HSE06-D3(BJ)//r2SCAN+rVV10 gives the reaction La(PEt3)* + 3 Cl* → La vacancy + LaCl3(PEt3)(g) at a top La atom (originally bonded to 8 Cl) on LaCl3(10-10) (1.96 nm² cell) (remark: not checked against measurements) an energy change on desorption of the etch product of 5.17 eV.
r2SCAN+rVV10 gives the reaction Al(PEt3)* + 3 F* → AlF3(PEt3)(g) at the added Al atom (originally bonded to 5 F) on α-AlF3(01-12) with an added AlF3 monomer (1.92 nm² supercell) (remark: not checked against measurements; a state may be metastable) an energy change on desorption of the etch product of 2.91 eV.